Simulation summary

* CdGa4O7 (space group C2/c, no. 15), (3 1 -1) surface plane: DFT-r2SCAN ionization potential 6.64 eV
* Tl2Ca4Te5 (space group P-3m1, no. 164), (0001) surface plane: DFT-r2SCAN ionization potential 4.16 eV
* K2DyReO6 (space group Fm-3m), (100) surface: DFT-r2SCAN (remark: 4f levels left out) ionization potential 4.24 eV
* PtTe8 (space group C2/m), (001) surface: r2SCAN+rVV10 ionization potential 4.37 eV
* orthorhombic La2TiO5, (2 1 0) surface plane: r2SCAN+U ionization potential 6.06 eV
* AcCu7In6O14 (space group R-3, no. 148), (12-32) surface plane: DFT-r2SCAN ionization potential 4.70 eV
* Y4In2Se7 (space group P2_1/m, no. 11), (0 0 1) surface plane: DFT-r2SCAN ionization potential 5.71 eV
* PtGe3O8 (space group P-42_1m, no. 113), (1 1 0) surface plane: DFT-r2SCAN ionization potential 7.24 eV
* PdIn14Ge6S28 (space group P-1, no. 2), (0 0 1) surface plane: DFT-r2SCAN ionization potential 5.46 eV
* Be2NiAl2GeO8 (space group P2_1/m, no. 11), (1 0 -1) surface plane: r2SCAN+U ionization potential 5.88 eV
* Zn25Be2S26 (space group Imm2), (100) surface: DFT-r2SCAN ionization potential 5.49 eV
* NdAgCl4 (space group I41/a), (100) surface: r2SCAN+rVV10 (remark: 4f levels left out) ionization potential 7.24 eV
* Be2Sn3Se3S3Cl4 (space group P-1, no. 2), (0 0 1) surface plane: DFT-r2SCAN ionization potential 6.46 eV
* InAlO3 (space group P6_3mc, no. 186), (10-10) surface plane: DFT-r2SCAN ionization potential 4.79 eV
* Ga2S3 (space group C222_1, no. 20), (3 1 0) surface plane: DFT-r2SCAN ionization potential 6.55 eV
* Ba2AlTaO6 (space group Fm-3m, no. 225), (1 1 0) surface plane: DFT-r2SCAN ionization potential 6.00 eV